r²SCAN ΔSCF on r²SCAN+rVV10 geometries run on gaseous triethylphosphine (PEt3), P atom (bonded to 3 C), isolated molecule finished: P 2p3/2 photoelectron peak position on a vacuum-referenced binding-energy scale calibrated with one experimental line = 135.33 eV, P 2p3/2 binding energy shift relative to P bonded to 3 H in gas-phase PH₃ = -1.71 eV, initial-state component of the P 2p3/2 binding energy shift with respect to P coordinated by 3 H atoms in gaseous PH₃ = -0.68 eV, screening term in ΔEB(P 2p3/2) relative to P bound to 3 H in PH₃(g) = -1.03 eV
r²SCAN ΔSCF on r²SCAN+rVV10 geometries run on clean Ru(0001) surface, P atom (bonded to 3 H, and to Ru of the surface) of intact adsorbed PH3, coverage 0.99 per nm² (remark: its lab check passed, but had no case like this; at best metastable, as a reacted form is lower) finished: P 2p3/2 core-level binding energy relative to EF (calibrated against one experimental peak) = 130.65 eV
HSE06 ΔSCF on r²SCAN+rVV10 geometries run on gaseous butylphosphonic acid (BuPO3H2), P atom (bonded to 3 O and C), isolated molecule finished: P 2p3/2 photoelectron peak position on a vacuum-referenced binding-energy scale calibrated with one experimental line = 139.37 eV, P 2p3/2 binding energy shift relative to P bonded to 3 H in gas-phase PH₃ = 2.33 eV
PBEsol ΔSCF on r²SCAN+rVV10 geometries run on clean amorphous InGaZnO₄ surface, P atom (bonded to 3 H, and to Zn of the surface) of intact adsorbed PH3, coverage 0.86 per nm² (remark: its lab check passed, but had no case like this; one small patch, and a learned potential made the glass) finished: P 2p3/2 core ionization energy (relative to the vacuum level of the surface with no adsorbate, calibrated using one experimental peak) = 137.78 eV
r²SCAN ΔSCF on r²SCAN+rVV10 geometries run on clean Si(100)-p(2×2) surface with asymmetric dimers, P atom (bonded to 2 Si of the surface) of reacted PCl3 (split into P (on Si) and 3 × Cl (on Si)), coverage 0.85 per nm² (remark: its lab check passed, but had no case like this; other products may be lower) finished: P 2p3/2 core ionization energy (relative to the vacuum level of the surface with no adsorbate, calibrated using one experimental peak) = 133.04 eV
r²SCAN ΔSCF on r²SCAN+rVV10 geometries run on SiO₂(101) (α-cristobalite, single SiOH: 4.9 nm⁻²), P atom (in F4P; bonded to 4 F, and to O of the surface) of reacted PF5 (split into F4HOP (with OH from the slab, with no bond to the surface) and F (on Si)), coverage 0.61 per nm² (remark: its lab check passed, but had no case like this; other products may be lower) finished: P 2p3/2 core ionization energy (relative to the vacuum level of the surface with no adsorbate, calibrated using one experimental peak) = 142.51 eV
r²SCAN ΔSCF on HSE06 geometries run on pseudomorphic In0.5Ga0.5As on InP(001), mean line of the regular P atoms inside the InP in a stack (remark: one small model of the interface; the alloy is an ordered stand-in) finished: P 2p3/2 binding energy relative to the In₀.₅Ga₀.₅As VBM, calibrated to one measured peak = 128.21 eV
PBEsol ΔSCF on r²SCAN+rVV10 geometries run on bare InP(110), surface P atom (bonded to 3 In, and to Hf of the adsorbate; 0.3 Å below the adsorbate-free surface's top heavy atom) beside the adsorbed product of the step HfCl4 → HfCl3* + Cl*, coverage 0.68 per nm² (remark: its lab check passed, but had no case like this; the product may have lower forms) finished: P 2p3/2 core ionization energy (relative to the vacuum level of the surface with no adsorbate, calibrated using one experimental peak) = 133.77 eV, P 2p3/2 BE shift from the substrate signal = 0.26 eV
PBEsol ΔSCF on r²SCAN+rVV10 geometries run on amorphous Al2O3 with 7.2 OH per nm², P atom (in Cl2P; bonded to 2 Cl, and to O of the surface) of reacted PCl3 (split into Cl2P (on O) and HCl (with H from the slab, with no bond to the surface)), coverage 0.90 per nm² (remark: its lab check passed, but had no case like this; one small patch, and a learned potential made the glass; the surface is metastable, as it has a lower form; other products may be lower) finished: P 2p3/2 core ionization energy (relative to the vacuum level of the surface with no adsorbate, calibrated using one experimental peak) = 137.81 eV
r²SCAN ΔSCF on HSE06 geometries run on HfO₂/SiO₂ gate stack on Si₀.₇₅Ge₀.₂₅(001) biaxially strained to Si, added P atom (bonded to 1 O at 1.66 Å, 1 Si at 2.29 Å and 1 Ge at 2.33 Å; 0.5 Å into the Si0.75Ge0.25 from the Si0.75Ge0.25/SiO2 interface at the channel's upper face) at a Si dangling bond (backed by one Ge, one O and one Si) with P in place of the Si (charge 0; 0.5 Å into the Si0.75Ge0.25 from the Si0.75Ge0.25/SiO2 interface at the channel's upper face) in a stack (remark: atoms' shifts narrowly missed their lab check; one small model of the interface; the alloy is an ordered stand-in) finished: P 2p3/2 binding energy relative to the Si₀.₇₅Ge₀.₂₅ VBM, calibrated to one measured peak = 129.92 eV
RPBE ΔSCF on r²SCAN+rVV10 geometries run on bare Cu(111), P atom (bonded to 3 H, and to Cu of the surface) of intact adsorbed PH3, coverage 1.14 per nm² (remark: its lab check passed, but had no case like this) finished: P 2p3/2 core-level binding energy relative to EF (calibrated against one experimental peak) = 130.98 eV
PBEsol ΔSCF on r²SCAN+rVV10 geometries run on bare β-Si3N4(0001), P atom (in PH2; bonded to 2 H, and to Si of the surface) of reacted PH3 (split into PH2 (on Si) and H (on N)), coverage 0.67 per nm² (remark: its lab check passed, but had no case like this; the surface is metastable, as it has a lower form; other products may be lower) finished: P 2p3/2 core ionization energy (relative to the vacuum level of the surface with no adsorbate, calibrated using one experimental peak) = 135.01 eV
r²SCAN ΔSCF on HSE06 geometries run on HfO₂ on Si(001) with an interfacial SiO₂ layer, added P atom (bonded to 1 O at 1.66 Å and 2 Si at 2.27 to 2.29 Å; 0.5 Å into the Si from the Si/SiO2 interface at the channel's upper face) at a Si dangling bond (backed by two Si and one O) with P in place of the Si (charge 0; 0.5 Å into the Si from the Si/SiO2 interface at the channel's upper face) in a stack (remark: atoms' shifts narrowly missed their lab check; one small model of the interface) finished: P 2p3/2 BE (vs. Si VBM, calibrated to one measured peak) = 129.71 eV
r²SCAN ΔSCF on r²SCAN+rVV10 geometries run on clean Rh(111) surface, P atom (in HP; bonded to H, and to 3 Rh of the surface) of reacted PH3 (split into HP (on Rh) and 2 × H (on Rh)), coverage 1.01 per nm² (remark: its lab check passed, but had no case like this; other products may be lower) finished: P 2p3/2 core-level binding energy relative to EF (calibrated against one experimental peak) = 129.29 eV
RPBE ΔSCF on r²SCAN+rVV10 geometries run on gaseous triethoxyphosphine (P(OEt)3), P atom (bonded to 3 O), isolated molecule finished: P 2p3/2 photoelectron peak position on a vacuum-referenced binding-energy scale calibrated with one experimental line = 137.73 eV, P 2p3/2 binding energy shift relative to P bonded to 3 H in gas-phase PH₃ = 0.69 eV
HSE06 ΔSCF on r²SCAN+rVV10 geometries run on amorphous HfO₂ surface at a coverage of 6.7 OH per nm², P atom (bonded to 3 H, and to Hf of the surface) of intact adsorbed PH3, coverage 0.84 per nm² (remark: its lab check passed, but had no case like this; one small patch, and a learned potential made the glass) finished: P 2p3/2 core ionization energy (relative to the vacuum level of the surface with no adsorbate, calibrated using one experimental peak) = 136.07 eV
r²SCAN ΔSCF on r²SCAN+rVV10 geometries run on clean RuAl(110), P atom (bonded to 3 Cl, and to Ru of the surface) of intact adsorbed PCl3, coverage 1.00 per nm² (remark: its lab check passed, but had no case like this; at best metastable, as a reacted form is lower) finished: P 2p3/2 core-level binding energy relative to EF (calibrated against one experimental peak) = 131.55 eV
r²SCAN ΔSCF on r²SCAN+rVV10 geometries run on bare W(110), P atom (in HP; bonded to H, and to 4 W of the surface) of reacted PH3 (split into HP (on W) and 2 × H (on W)), coverage 0.88 per nm² (remark: its lab check passed, but had no case like this; other products may be lower) finished: P 2p3/2 core-level binding energy relative to EF (calibrated against one experimental peak) = 129.20 eV
PBEsol ΔSCF on r²SCAN+rVV10 geometries run on clean Co(0001) surface, P atom (in PH2; bonded to 2 H, and to 3 Co of the surface) of reacted PH3 (split into PH2 (on Co) and H (on Co)), coverage 1.19 per nm² (remark: its lab check passed, but had no case like this; other products may be lower) finished: P 2p3/2 core-level binding energy relative to EF (calibrated against one experimental peak) = 129.56 eV
RPBE ΔSCF on r²SCAN+rVV10 geometries run on gaseous (tert-butyl)phosphine (PH2(tBu)), P atom (bonded to 2 H and C), isolated molecule finished: P 2p3/2 photoelectron peak position on a vacuum-referenced binding-energy scale calibrated with one experimental line = 135.98 eV, P 2p3/2 binding energy shift relative to P bonded to 3 H in gas-phase PH₃ = -1.06 eV
PBEsol ΔSCF on HSE06 geometries run on pseudomorphic GaP on Si(001), mean line of the regular P atoms inside the GaP in a stack (remark: one small model of the interface) finished: P 2p3/2 BE (vs. Si VBM, calibrated to one measured peak) = 129.06 eV
PBEsol ΔSCF on r²SCAN+rVV10 geometries run on clean AlN(101̄0), P atom (bonded to 3 H, and to Al of the surface) of intact adsorbed PH3, coverage 1.08 per nm² (remark: its lab check passed, but had no case like this) finished: P 2p3/2 core ionization energy (relative to the vacuum level of the surface with no adsorbate, calibrated using one experimental peak) = 136.61 eV
PBEsol ΔSCF on r²SCAN+rVV10 geometries run on bare Pnma-NiSi(010) (shortest cell edge along b), P atom (in PH2; bonded to 2 H, and to 2 Si of the surface) of reacted PH3 (split into PH2 (on Si) and H (on Si)), coverage 0.89 per nm² (remark: its lab check passed, but had no case like this; the thin slab distorts; the surface is metastable, as it has a lower form; other products may be lower) finished: P 2p3/2 core-level binding energy relative to EF (calibrated against one experimental peak) = 130.28 eV